Simulation summary

## amorphous Ga-Zn oxide (Ga:Zn = 5:1), O vacancy (charge +1; the missing O was bonded to 3 Ga; nearest metals Ga at 1.9 Å, Ga at 2.1 Å, Ga at 2.9 Å, Ga at 3.0 Å and Zn at 3.5 Å)
r²SCAN results
remark: not checked against measurements; a learned potential made the glass; this form is never the stable one in HSE06
RMS field spread σ_B of the whole In, Ga and H EPR hyperfine pattern about its center of gravity: 106.3 mT
standard deviation of the full EPR spectrum due to In, Ga and H hyperfine splittings excluding the largest-contributing nucleus: 11.9 mT
spin participation ratio (as a fraction of a cell of about 170 atoms): 0.029

## amorphous InGaZnO4 of low density (4.75 g/cm³), O vacancy holding one H (charge 0; as H on metal; the missing O was bonded to 2 In, 1 Ga and 1 Zn; nearest metals In at 1.9 Å, In at 2.5 Å, Zn at 2.6 Å, Ga at 2.9 Å and Zn at 3.4 Å)
LAK on r2SCAN geometries results
remark: not checked against measurements; a learned potential made the glass; it may ionize in a larger cell; this form is never the stable one in HSE06
RMS field spread σ_B of the whole In, Ga and H EPR hyperfine pattern about its center of gravity: 108.5 mT
standard deviation of the full EPR spectrum due to In, Ga and H hyperfine splittings excluding the largest-contributing nucleus: 29.9 mT
spin participation ratio (as a fraction of a cell of about 170 atoms): 0.036